Simulation summary

methyl-terminated amorphous SiO2 with residual OH (2.8 Si-CH3 and 1.4 OH per nm²), a model of SiOCH, reaction O-H* + SiMe2(tBu)(NMe2) → O-SiMe2(tBu)* + HNMe2 (SiMe2(tBu)(NMe2) = (tert-butyl)(dimethylamino)dimethylsilane), 1.45 nm² surface unit cell by r2SCAN+rVV10 (remark: one patch of a glass that a learned potential made; the slab may have a lower form) → q_Bader of the reacting O atom at the transition state -1.60 e, q_Bader of the reacting H atom at the transition state 0.48 e, q_Bader of the reacting Si atom at the transition state 2.93 e, q_Bader of the reacting N atom at the transition state -1.32 e
oxygen-deficient Y-doped rutile TiO2 (2 Ti-site Y and 1 O vacancy in 8 f.u.), +2% biaxially strained (001) film, most stable arrangement identified, orthorhombic Imm2 by r2SCAN+rVV10 (remark: not checked against measurements) → proportion of the valence band edge derived from oxygen states 0.99, Ti weight at the conduction band minimum (CBM) 0.93, O weight at the conduction band minimum (CBM) 0.05